First-principles data

TcPt3O6 (Cmmm), (010) in-plane biaxial strain of -1.5%; AM05 (remark: doubtful: the result may owe much to the strain of another method's geometry); DOS within ~0.2 eV of E_F 0.450 states/eV per atom
Sc4Sb2PS (P4/mmm), at the lattice parameters of Sc4Sb2PSe; DFT (PBEsol); DOS within ~0.2 eV of E_F 0.288 states/eV per atom
RuCu2Al3 (P-3m1); DFT (PBEsol); DOS within ~0.2 eV of E_F 0.305 states/eV per atom; VRH shear modulus G 67.09 GPa; Young's modulus (Voigt–Reuss–Hill average) 176.7 GPa; C11 294.3 GPa; C12 113.7 GPa; C13 83.69 GPa
LaCuGe (P63/mmc); DFT (r2SCAN); DOS within ~0.2 eV of E_F 0.303 states/eV per atom